Computed values

## CdZn4Se2Te3 (Cm), substitutional Bi impurity at the Te site (next to 3 Cd and 1 Zn), site fraction 1/9
r²SCAN results
remark: doubtful: the moment doesn't fit the electron count, so bands are partly filled on this k-mesh
net spin magnetic moment per cell: 0.556 μ_B
largest atomic spin magnetic moment: 0.123 μ_B

## ZnTiSiO5 (Cc), Al substituting for Zn, 1 in 4
r²SCAN+D3(BJ)-ATM results
net spin magnetic moment per cell: 1 μ_B
largest atomic spin magnetic moment: 0.425 μ_B

## CuPS3 (P42/mnm), substitutional Pt impurity at the Cu site, dopant: Pt, 25%
r²SCAN+D3(BJ)-ATM results
net spin magnetic moment per cell: 1 μ_B
largest atomic spin magnetic moment: 0.358 μ_B

## HfZr2TiS8 (Cm), neutral S vacancy (site 6 of 8), 24-atom cell
r²SCAN results
remark: doubtful: the moment doesn't fit the electron count, so bands are partly filled on this k-mesh
net spin magnetic moment per cell: 1.443 μ_B
largest atomic spin magnetic moment: 0.259 μ_B